DFT results

amorphous In-Ga-Zn oxide (In:Ga:Zn = 3:1:1), In atom (neighbours O at 2.11, 2.13, 2.15 and 2.21 Å; nearest metal Zn at 2.98 Å; 2.12 Å from the defect) at an O vacancy (charge +1; the missing O was bonded to 3 In; nearest metals In at 1.9 Å, In at 2.1 Å, In at 2.7 Å, Zn at 3.2 Å and In at 3.6 Å) by r²SCAN (remark: a learned potential made the glass; this form is never the stable one in HSE06) -> l = 0 component of the spin population in the atom's PAW augmentation sphere 0.051 electrons, p contribution to the atom's net spin in its projector augmented-wave (PAW) sphere 0.067 electrons, l = 2 spin population in the atom's PAW augmentation sphere 0.009 electrons
amorphous multicomponent oxide with In, Ga and Zn cations in a mole ratio of 1:1:2, Zn atom (neighbours O at 1.92, 1.99, 2.06 and 2.11 Å; H at 1.67 Å; nearest metal Zn at 2.82 Å; 1.67 Å from the defect) at interstitial H (charge 0; as H on metal; nearest metals Zn at 1.7 Å, Zn at 1.7 Å, Ga at 2.7 Å, Zn at 3.1 Å and In at 3.2 Å) by r²SCAN (remark: a learned potential made the glass; the structure isn't a minimum in HSE06; this form is never the stable one in HSE06) -> l = 0 component of the spin population in the atom's PAW augmentation sphere -0.011 electrons, p contribution to the atom's net spin in its projector augmented-wave (PAW) sphere 0.004 electrons, l = 2 spin population in the atom's PAW augmentation sphere 0.086 electrons
amorphous indium zinc oxide with an atomic In:Zn ratio of 1:3, In atom (neighbours O at 2.10, 2.13, 2.16, 2.20, 2.21 and 2.30 Å; nearest metal Zn at 2.94 Å; 3.99 Å from the defect) at interstitial H (charge 0; as H on metal; nearest metals Zn at 1.6 Å, Zn at 1.7 Å, Zn at 2.8 Å, In at 2.9 Å and Zn at 3.4 Å) by HSE06 on r²SCAN geometries (remark: a learned potential made the glass; the structure isn't a minimum in HSE06; this form is never the stable one in HSE06) -> l = 0 component of the spin population in the atom's PAW augmentation sphere -0.002 electrons, p contribution to the atom's net spin in its projector augmented-wave (PAW) sphere -0.002 electrons, l = 2 spin population in the atom's PAW augmentation sphere 0.000 electrons
amorphous Ga$_{2}$O$_{3}$, O atom (neighbours Ga at 1.82 Å (which has 4 O), Ga at 1.83 Å (4 O); H at 2.03 Å; 2.03 Å from the defect) with the most spin in its sphere at interstitial H (charge 0; as H on metal; nearest metals Ga at 1.8 Å, Ga at 2.2 Å, Ga at 2.6 Å, Ga at 2.8 Å and Ga at 3.4 Å) by LAK on r²SCAN geometries (remark: a learned potential made the glass; this form is never the stable one in HSE06) -> l = 0 component of the spin population in the atom's PAW augmentation sphere 0.008 electrons, p contribution to the atom's net spin in its projector augmented-wave (PAW) sphere 0.340 electrons
amorphous In-Ga oxide (In:Ga = 3:1), O atom (neighbours Ga at 1.90 Å (which has 3 O), In at 2.14 Å (5 O), In at 2.23 Å (6 O), In at 2.49 Å (6 O); 2.81 Å from the defect) at an O vacancy (charge +1; the missing O was bonded to 2 In and 1 Ga; nearest metals Ga at 2.0 Å, In at 2.3 Å, In at 2.4 Å, Ga at 2.9 Å and In at 3.5 Å) by HSE06 on r²SCAN geometries (remark: a learned potential made the glass; it may ionize in a larger cell; this form is never the stable one in HSE06) -> l = 0 component of the spin population in the atom's PAW augmentation sphere 0.008 electrons, p contribution to the atom's net spin in its projector augmented-wave (PAW) sphere 0.027 electrons
amorphous multicomponent oxide with In, Ga and Zn cations in a mole ratio of 2:1:1, In atom (neighbours O at 2.13, 2.16, 2.17, 2.17 and 2.26 Å; nearest metal Zn at 2.91 Å; 2.03 Å from the defect) at an O vacancy (charge +1; the missing O was bonded to 1 In and 2 Ga; nearest metals Ga at 1.8 Å, In at 2.0 Å, Ga at 2.2 Å, Zn at 3.4 Å and In at 3.6 Å) by r²SCAN (remark: a learned potential made the glass; this form is never the stable one in HSE06) -> l = 0 component of the spin population in the atom's PAW augmentation sphere 0.026 electrons, p contribution to the atom's net spin in its projector augmented-wave (PAW) sphere 0.026 electrons, l = 2 spin population in the atom's PAW augmentation sphere 0.011 electrons
amorphous In-Ga-Zn oxide (In:Ga:Zn = 3:2:1), O atom (neighbours Ga at 1.99 Å (which has 5 O), Zn at 2.10 Å (5 O), In at 2.16 Å (6 O), In at 2.27 Å (6 O); 6.46 Å from the defect) at interstitial H (charge 0; as H on metal; nearest metals Ga at 1.8 Å, In at 2.0 Å, Zn at 2.4 Å, In at 2.5 Å and Ga at 2.8 Å) by HSE06 on r²SCAN geometries (remark: a learned potential made the glass; the structure isn't a minimum in HSE06; this form is never the stable one in HSE06) -> l = 0 component of the spin population in the atom's PAW augmentation sphere 0.002 electrons, p contribution to the atom's net spin in its projector augmented-wave (PAW) sphere 0.085 electrons
a-InGaZnO$_{4}$ obtained at a quenching rate of 270 K ps⁻¹, Zn atom (neighbours O at 2.01, 2.01, 2.06 and 2.06 Å; H at 2.02 Å; nearest metal Ga at 2.83 Å; 1.8 Å from the defect) at an O vacancy holding one H (charge 0; as H on metal; the missing O was bonded to 2 In, 1 Ga and 1 Zn; nearest metals Ga at 1.8 Å, Zn at 1.8 Å, In at 2.3 Å, In at 3.5 Å and In at 3.6 Å) by r²SCAN (remark: a learned potential made the glass; this form is never the stable one in HSE06) -> l = 0 component of the spin population in the atom's PAW augmentation sphere 0.001 electrons, p contribution to the atom's net spin in its projector augmented-wave (PAW) sphere 0.001 electrons, l = 2 spin population in the atom's PAW augmentation sphere 0.005 electrons
amorphous multicomponent oxide with In, Ga and Zn cations in a mole ratio of 1:2:1, Zn atom (neighbours O at 1.89, 1.95 and 1.97 Å; nearest metal Ga at 2.85 Å; 1.75 Å from the defect) at an O vacancy (charge +1; the missing O was bonded to 2 Ga and 1 Zn; nearest metals Zn at 1.8 Å, Ga at 1.8 Å, Ga at 2.9 Å, Ga at 3.2 Å and Ga at 3.2 Å) by HSE06 on r²SCAN geometries (remark: a learned potential made the glass; this form is never the stable one in HSE06) -> l = 0 component of the spin population in the atom's PAW augmentation sphere 0.022 electrons, p contribution to the atom's net spin in its projector augmented-wave (PAW) sphere 0.037 electrons, l = 2 spin population in the atom's PAW augmentation sphere 0.016 electrons
amorphous multicomponent oxide with In, Ga and Zn cations in a mole ratio of 2:3:1, O atom (neighbours Ga at 1.83 Å (which has 4 O), Ga at 1.84 Å (3 O), Zn at 1.95 Å (4 O); 2.42 Å from the defect) at an O vacancy (charge +1; the missing O was bonded to 2 In and 1 Ga; nearest metals Ga at 1.8 Å, In at 2.5 Å, In at 2.5 Å, Zn at 2.9 Å and Ga at 3.0 Å) by LAK on r²SCAN geometries (remark: a learned potential made the glass; it may ionize in a larger cell; this form is never the stable one in HSE06) -> l = 0 component of the spin population in the atom's PAW augmentation sphere 0.012 electrons, p contribution to the atom's net spin in its projector augmented-wave (PAW) sphere 0.050 electrons
amorphous multicomponent oxide with In, Ga and Zn cations in a mole ratio of 1:3:6, Zn atom (neighbours O at 1.96, 2.00, 2.12 and 2.16 Å; H at 1.72 Å; nearest metal Zn at 3.16 Å; 1.72 Å from the defect) at interstitial H (charge 0; as H on metal; nearest metals Zn at 1.7 Å, Zn at 1.7 Å, Ga at 2.5 Å, Zn at 2.9 Å and In at 3.4 Å) by LAK on r²SCAN geometries (remark: a learned potential made the glass; the structure isn't a minimum in HSE06; this form is never the stable one in HSE06) -> l = 0 component of the spin population in the atom's PAW augmentation sphere -0.002 electrons, p contribution to the atom's net spin in its projector augmented-wave (PAW) sphere 0.018 electrons, l = 2 spin population in the atom's PAW augmentation sphere 0.051 electrons
amorphous gallium zinc oxide with an atomic Ga:Zn ratio of 5:1, Ga atom (neighbours O at 1.84, 1.85, 1.87 and 1.87 Å; nearest metal Zn at 2.80 Å; 5.1 Å from the defect) at an O vacancy (charge +1; the missing O was bonded to 3 Ga; nearest metals Ga at 2.0 Å, Ga at 2.4 Å, Ga at 2.5 Å, Ga at 3.1 Å and Zn at 3.5 Å) by HSE06 on r²SCAN geometries (remark: a learned potential made the glass; this form is never the stable one in HSE06) -> l = 0 component of the spin population in the atom's PAW augmentation sphere 0.005 electrons, p contribution to the atom's net spin in its projector augmented-wave (PAW) sphere 0.004 electrons, l = 2 spin population in the atom's PAW augmentation sphere 0.001 electrons
amorphous In-Ga-Zn oxide (In:Ga:Zn = 1:4:1), O atom (neighbours Ga at 1.94 Å (which has 5 O), Ga at 2.00 Å (4 O), Zn at 2.02 Å (5 O), Zn at 2.06 Å (5 O); 2.85 Å from the defect) at an O vacancy (charge +1; the missing O was bonded to 3 Ga; nearest metals Ga at 1.8 Å, Ga at 2.0 Å, Ga at 2.2 Å, Ga at 3.1 Å and Zn at 3.1 Å) by HSE06 on r²SCAN geometries (remark: a learned potential made the glass; it may ionize in a larger cell; this form is never the stable one in HSE06) -> l = 0 component of the spin population in the atom's PAW augmentation sphere 0.013 electrons, p contribution to the atom's net spin in its projector augmented-wave (PAW) sphere 0.039 electrons
amorphous indium zinc oxide with an atomic In:Zn ratio of 2:1, In atom (neighbours O at 2.02, 2.07, 2.10, 2.29 and 2.37 Å; nearest metal Zn at 2.78 Å; 2.72 Å from the defect) at an O vacancy holding one H (charge 0; as H on metal; the missing O was bonded to 3 In; nearest metals In at 2.0 Å, In at 2.0 Å, In at 2.7 Å, In at 3.4 Å and In at 3.5 Å) by r²SCAN (remark: a learned potential made the glass; it may ionize in a larger cell; this form is never the stable one in HSE06) -> l = 0 component of the spin population in the atom's PAW augmentation sphere -0.002 electrons, p contribution to the atom's net spin in its projector augmented-wave (PAW) sphere 0.002 electrons, l = 2 spin population in the atom's PAW augmentation sphere 0.005 electrons
amorphous In-Ga-Zn oxide (In:Ga:Zn = 10:1:1), Zn atom (neighbours O at 2.00, 2.02, 2.03, 2.10 and 2.17 Å; H at 1.83 Å; nearest metal Ga at 2.75 Å; 1.83 Å from the defect) at interstitial H (charge 0; as H on metal; nearest metals Zn at 1.8 Å, In at 2.4 Å, Ga at 2.7 Å, In at 3.0 Å and Ga at 3.1 Å) by r²SCAN (remark: a learned potential made the glass; this form is never the stable one in HSE06) -> l = 0 component of the spin population in the atom's PAW augmentation sphere -0.007 electrons, p contribution to the atom's net spin in its projector augmented-wave (PAW) sphere 0.000 electrons, l = 2 spin population in the atom's PAW augmentation sphere 0.053 electrons
amorphous multicomponent oxide with In, Ga and Zn cations in a mole ratio of 1:3:2, H atom (neighbours Ga at 1.68 Å (which has 3 O), Ga at 1.74 Å (3 O); nearest O at 2.66 and 2.72 Å) at an O vacancy holding one H (charge 0; as H on metal; the missing O was bonded to 3 Ga; nearest metals Ga at 1.9 Å, Ga at 1.9 Å, Ga at 2.0 Å, Ga at 3.3 Å and Ga at 3.3 Å) by HSE06 on r²SCAN geometries (remark: a learned potential made the glass; it may ionize in a larger cell; this form is never the stable one in HSE06) -> l = 0 component of the spin population in the atom's PAW augmentation sphere 0.006 electrons
amorphous In-Ga-Zn oxide (In:Ga:Zn = 2:1:3), O atom (neighbours In at 2.05 Å (which has 3 O), In at 2.14 Å (5 O), In at 2.18 Å (6 O); 3.24 Å from the defect) at an O vacancy (charge +1; the missing O was bonded to 2 In and 2 Zn; nearest metals In at 1.9 Å, Zn at 2.1 Å, In at 2.4 Å, Zn at 2.5 Å and Zn at 3.5 Å) by HSE06 on r²SCAN geometries (remark: a learned potential made the glass; this form is never the stable one in HSE06) -> l = 0 component of the spin population in the atom's PAW augmentation sphere 0.005 electrons, p contribution to the atom's net spin in its projector augmented-wave (PAW) sphere 0.056 electrons
amorphous In-Zn oxide (In:Zn = 1:1), In atom (neighbours O at 2.14, 2.22, 2.23, 2.24, 2.26 and 2.29 Å; nearest metal Zn at 2.91 Å; 4.82 Å from the defect) at an O vacancy (charge +1; the missing O was bonded to 1 In and 2 Zn; nearest metals Zn at 1.7 Å, Zn at 1.9 Å, In at 2.4 Å, In at 3.4 Å and Zn at 3.6 Å) by HSE06 on r²SCAN geometries (remark: a learned potential made the glass; it may ionize in a larger cell; this form is never the stable one in HSE06) -> l = 0 component of the spin population in the atom's PAW augmentation sphere 0.004 electrons, p contribution to the atom's net spin in its projector augmented-wave (PAW) sphere 0.000 electrons, l = 2 spin population in the atom's PAW augmentation sphere 0.000 electrons
amorphous In-Ga-Zn oxide (In:Ga:Zn = 1:1:4), O atom (neighbours Zn at 1.93 Å (which has 4 O), Zn at 1.95 Å (4 O), Zn at 1.95 Å (4 O), Zn at 2.31 Å (5 O); 2.36 Å from the defect) with the most spin in its sphere at interstitial H (charge 0; as H on metal; nearest metals Zn at 1.8 Å, Zn at 2.0 Å, In at 2.4 Å, Zn at 2.6 Å and In at 3.0 Å) by HSE06 on r²SCAN geometries (remark: a learned potential made the glass; the structure isn't a minimum in HSE06; this form is never the stable one in HSE06) -> l = 0 component of the spin population in the atom's PAW augmentation sphere 0.005 electrons, p contribution to the atom's net spin in its projector augmented-wave (PAW) sphere 0.230 electrons
amorphous gallium zinc oxide with an atomic Ga:Zn ratio of 1:1, Ga atom (neighbours O at 1.84, 1.85, 1.86 and 1.95 Å; nearest metal Zn at 2.76 Å; 4.65 Å from the defect) at an O vacancy (charge +1; the missing O was bonded to 1 Ga and 2 Zn; nearest metals Zn at 1.6 Å, Zn at 2.0 Å, Ga at 2.8 Å, Ga at 3.2 Å and Ga at 3.4 Å) by HSE06 on r²SCAN geometries (remark: a learned potential made the glass; this form is never the stable one in HSE06) -> l = 0 component of the spin population in the atom's PAW augmentation sphere 0.002 electrons, p contribution to the atom's net spin in its projector augmented-wave (PAW) sphere 0.001 electrons, l = 2 spin population in the atom's PAW augmentation sphere 0.000 electrons
amorphous indium gallium oxide with an atomic In:Ga ratio of 2:1, In atom (neighbours O at 2.12, 2.13, 2.17 and 2.26 Å; nearest metal In at 3.26 Å; 1.82 Å from the defect) with the most spin in its sphere at an O vacancy (charge +1; the missing O was bonded to 2 In and 1 Ga; nearest metals In at 1.8 Å, In at 2.1 Å, Ga at 2.6 Å, Ga at 3.2 Å and Ga at 3.4 Å) by HSE06 on r²SCAN geometries (remark: a learned potential made the glass; this form is never the stable one in HSE06) -> l = 0 component of the spin population in the atom's PAW augmentation sphere 0.156 electrons, p contribution to the atom's net spin in its projector augmented-wave (PAW) sphere 0.095 electrons, l = 2 spin population in the atom's PAW augmentation sphere 0.004 electrons
amorphous Ga-Zn oxide (Ga:Zn = 2:1), Ga atom (neighbours O at 1.86, 1.86, 1.95 and 1.98 Å; nearest metal Ga at 2.81 Å; 1.9 Å from the defect) at an O vacancy (charge +1; the missing O was bonded to 3 Ga; nearest metals Ga at 1.8 Å, Ga at 1.9 Å, Ga at 2.7 Å, Ga at 3.4 Å and Zn at 3.4 Å) by LAK on r²SCAN geometries (remark: a learned potential made the glass; this form is never the stable one in HSE06) -> l = 0 component of the spin population in the atom's PAW augmentation sphere 0.055 electrons, p contribution to the atom's net spin in its projector augmented-wave (PAW) sphere 0.046 electrons, l = 2 spin population in the atom's PAW augmentation sphere 0.010 electrons
amorphous In-Ga oxide (In:Ga = 1:1), In atom (neighbours O at 2.05, 2.09, 2.12, 2.18 and 2.19 Å; nearest metal Ga at 3.12 Å; 4.66 Å from the defect) at an O vacancy (charge +1; the missing O was bonded to 3 Ga; nearest metals Ga at 1.8 Å, Ga at 2.5 Å, Ga at 2.7 Å, In at 3.0 Å and Ga at 3.3 Å) by HSE06 on r²SCAN geometries (remark: a learned potential made the glass; it may ionize in a larger cell; this form is never the stable one in HSE06) -> l = 0 component of the spin population in the atom's PAW augmentation sphere 0.006 electrons, p contribution to the atom's net spin in its projector augmented-wave (PAW) sphere 0.002 electrons, l = 2 spin population in the atom's PAW augmentation sphere 0.001 electrons
amorphous In-Zn oxide (In:Zn = 5:1), H atom (neighbours Zn at 1.72 Å (which has 3 O), In at 2.10 Å (5 O); nearest O at 2.60 and 2.63 Å; H at 1.74 Å) with the most spin in its sphere at an O vacancy holding two H (charge +1; as two H on metals; the missing O was bonded to 4 In and 1 Zn; nearest metals Zn at 1.9 Å, In at 2.4 Å, In at 2.6 Å, In at 2.8 Å and In at 2.8 Å) by r²SCAN (remark: a learned potential made the glass; the structure isn't a minimum in HSE06; this form is never the stable one in HSE06) -> l = 0 component of the spin population in the atom's PAW augmentation sphere 0.157 electrons